hexagonal GST-147 in P-3m1, point defect Sc_Sb (site 1 of 2), 1 of 12 replaced
functional: PBEsol
remark: doubtful: it includes the strain energy of another functional's geometry
substitution energy: -2.45 eV

PtCu6 in R-3m
functional: HSE06
calculated band gap: 0.00 eV

rhombohedral Ni-Al-Ga compound Ni3Al3Ga in R-3m
functional: vdW-DF3-opt1
density of states within about 0.4 eV of the Fermi level: 0.430 states/eV per atom

rhombohedral WB2 (tungsten diboride) in R-3m, point defect O_i×, 36-atom cell, B-rich growth conditions
functional: HSE06
remark: doubtful: it includes the strain energy of another functional's geometry
defect formation energy: 1.33 eV

monoclinic Ge6Si5C in Pm, point defect P_Ge (site 2 of 6), 1 of 12 replaced
functional: r2SCAN
density of states within about 0.4 eV of the Fermi level: 0.127 states/eV per atom

hexagonal Mg-Ga compound MgGa2 in P6_3/mmc, (0001)-oriented surface, 13.6 Å thick film
functional: r2SCAN
surface energy: 1.45 J/m2

monoclinic SO3 (sulphur trioxide) in P2_1/c, point defect P_O (site 2 of 3), 1 of 24 replaced
functional: vdW-DF-cx
remark: doubtful
calculated widest gap near the Fermi level: 1.741 eV

LaRu2B2 in Fddd, (010) surface, 9.1 Å film
functional: r2SCAN+SOC
density of states within about 0.2 eV of the Fermi level: 0.563 states/eV per atom

trigonal Mg-Rh-In compound MgRh3In2 in P-3m1, (11-20)-oriented surface, 8.9 Å thick film
functional: PBEsol
surface energy: 1.69 J/m2

wurtzite magnesium selenide in P6_3mc, point defect Hf_Mg, 1 of 24 replaced
functional: TASK
net spin moment of the cell: 1.987 μB
largest spin moment on one atom: 1.340 μB

trigonal ordered Hg2NI0.25Cl0.75 in P-3m1
functional: HSE06
volume: 27.1 Å³/atom

tetragonal lanthanum nickel gallium silicide (La2Ni4GaSi3) in P-4m2, point defect La_Ni× (site 3 of 3), 30-atom supercell
functional: HSE06
density of states within about 0.4 eV of the Fermi level: 0.454 states/eV per atom